DFT results

A Zn atom (bonded to 5 O; 3.99 Å from the defect) at an O vacancy (charge 0; the missing O was bonded to 3 Ga and 1 Zn; nearest metals Ga at 1.4 Å, Ga at 1.8 Å, Ga at 2.4 Å, Zn at 2.5 Å and Ga at 3.7 Å) in amorphous mixed oxide of indium, gallium and zinc in the atomic proportions 1:4:1 was studied in LAK on r2SCAN geometries (remark: such values missed their lab check; a learned potential made the glass), where its quadrupole coupling C_Q of ⁶⁷Zn equals 16.5 MHz.

The reaction Zn(C2H5)2(g) + H* → ZnC2H5* + C2H6(g) (exchange with a surface group; the molecule's C atom bonds to the surface group's H atom, and the rest of the molecule stays on the surface) at a surface N adatom on N-adatom 2×2 surface of GaN(0001), covered with H (1.05 nm² cell) was studied in transition-state theory on r2SCAN+rVV10 (remark: not checked against measurements; a lower path may exist), where its log10 of the rate of crossing the barrier in s⁻¹ (from the gas at 1 Torr, per free site, 700 °C) equals -1.9, its log10 of the rate of crossing the barrier in s⁻¹ (from the gas at 1 Torr, per free site, 900 °C) equals -1.2, its log10 of the rate of crossing the barrier in s⁻¹ (from the gas at 1 Torr, per free site, 1100 °C) equals -0.7, its log10 of the rate constant of crossing the barrier in s⁻¹ (from the adsorbed state, 700 °C) equals 6.2, its log10 of the rate constant of crossing the barrier in s⁻¹ (from the adsorbed state, 900 °C) equals 7.4 and its log10 of the rate constant of crossing the barrier in s⁻¹ (from the adsorbed state, 1100 °C) equals 8.3.

Within rev-vdW-DF2, an ordered monolayer of the alcohol C10H5F17O (R-OH → RO* + H*, R = 1H,1H,2H,2H-perfluorodecyl, H* on a surface anion) on clean rutile SnO$_2$(110) slab (1.86 molecules per nm², 2 per cell) (remark: not checked against measurements; sensitive to the slab's thickness) is found to have a reaction energy per molecule (from the uncoated surface and the gas, negative if favourable) of -2.52 eV and a reaction energy per area (from the uncoated surface and the gas, negative if favourable) of -4.7 eV/nm².

Within optB86b-vdW on r2SCAN geometries, Sc on Pd's site in Pd2Si (P-62m) (the lowest of the inequivalent sites, rich limits set by the pure elements or spontaneous vacancies, ignoring other compounds) (remark: not checked against measurements) is found to have a solution energy (Pd-rich, Sc from bulk Sc) of -0.84 eV and a solution energy (Si-rich, Sc from bulk Sc) of -1.85 eV.

Within RPBE on rescaled r2SCAN geometries, an unsupported (112) film with a thickness of 0.68 nm, made of NbAs (I4$_1$md) (6 atomic layers, unlike faces with the top one Nb-terminated, with 3.2 O atoms/nm² adsorbed in an ordered layer on the top face, 300 K, current along [11-1]) (remark: not checked against measurements; functionals differ widely on its moments; another spin state competes) is found to have a ballistic conductance per width (Fermi level shifted by -0.2 eV) of 1.40 G₀/nm, a ballistic conductance per width (Fermi level shifted by -0.1 eV) of 2.19 G₀/nm, a ballistic conductance per width (Fermi level shifted by +0.1 eV) of 2.19 G₀/nm and a ballistic conductance per width (Fermi level shifted by +0.2 eV) of 1.86 G₀/nm.

the third transition state in the aqueous cleavage of the Si-H bond of Si(SiH3)2(OH)-H (a cluster model of silicon) by water (helped by H3PO4) (3 further explicit waters, etchant at 1 mol/L, associative path; at this point: Si-H breaks and H transfer) was studied in ωB97M-V/SMD//B3LYP-D4, where its Si-H Wiberg bond order (bond to the leaving group) equals 0.39, its intrinsic atomic orbital charge on the central Si equals 0.94 e and its intrinsic atomic orbital charge on the leaving H equals -0.31 e.

An O atom (bonded to 2 Ga and 1 Zn; 2.80 Å from the defect) at interstitial H (charge +1; as a hydroxyl; nearest metals Ga at 2.4 Å, Ga at 2.4 Å, Ga at 2.8 Å, Ga at 3.0 Å and Ga at 3.1 Å) in a-GaZnO (Ga:Zn = 5:1) was studied in HSE06 on r2SCAN geometries (remark: such values missed their lab check; a learned potential made the glass), where its quadrupole coupling C_Q of ¹⁷O equals 6.29 MHz.

Within GGA-PBEsol, Al self-diffusion along the coincidence interface of Al(111) with N-terminated TiN(111) (matched at 13:12 surface cells, rotated by 16.1°, TiN strained by -1.7% and -1.7%) (remark: the same calculation in r2SCAN missed its lab check; an idealized interface; the clean interface may be only metastable) is found to have a formation energy of the Al vacancy of 0.56 eV and a formation energy of the Al self-interstitial of 1.66 eV.